{"formula": "β-silicon carbide", "case": "+0.5% (111) biaxial strain", "xc": "PBEsol", "softest optical mode frequency at q = 0 (negative if unstable) [cm-1]": 776.3}
{"formula": "Al₂In₄N₃Sb₃", "sg": "P3m1", "xc": "PET-OMat-S (machine-learned potential)", "softest optical mode frequency at q = 0 (negative if unstable) [cm-1]": 14.74}
{"formula": "hcp Cu", "sg": "P63/mmc", "xc": "EAM (force field)", "softest optical mode frequency at q = 0 (negative if unstable) [cm-1]": 112.4}
{"formula": "NbLaC₂", "sg": "P4/mmm", "xc": "PBE", "softest optical mode frequency at q = 0 (negative if unstable) [cm-1]": -452.7}
{"formula": "L12 Cu₃Fe", "xc": "EAM (force field)", "remark": "not the ground state", "softest optical mode frequency at q = 0 (negative if unstable) [cm-1]": 161.4}
{"formula": "1T-titanium disulfide", "case": "ε_biax = +2% in the (0001) plane, all other strains zero", "xc": "rev-vdW-DF2", "softest optical mode frequency at q = 0 (negative if unstable) [cm-1]": 127.4}
{"formula": "Ta2CrCN2", "sg": "P-6m2", "xc": "PET-OMat-S (machine-learned potential)", "softest optical mode frequency at q = 0 (negative if unstable) [cm-1]": 111.5}
{"formula": "Ta2C", "sg": "R-3m", "xc": "PBEsol", "softest optical mode frequency at q = 0 (negative if unstable) [cm-1]": 135.8}
{"formula": "AlGaB₂As₄", "sg": "Pmm2", "xc": "rVV10", "softest optical mode frequency at q = 0 (negative if unstable) [cm-1]": -157.2}
{"formula": "Ga₇PAs₆", "sg": "R3", "xc": "PBEsol", "softest optical mode frequency at q = 0 (negative if unstable) [cm-1]": 81.23}
{"formula": "Tl₃AsSe₂S", "sg": "Cm", "case": "uniaxially strained by +1.6% along [001], zero transverse strain", "xc": "PBE", "softest optical mode frequency at q = 0 (negative if unstable) [cm-1]": 23.54}
{"formula": "L10 AuAg", "sg": "P4/mmm", "xc": "MACE-MPA-0 (machine-learned potential)", "softest optical mode frequency at q = 0 (negative if unstable) [cm-1]": 87.20}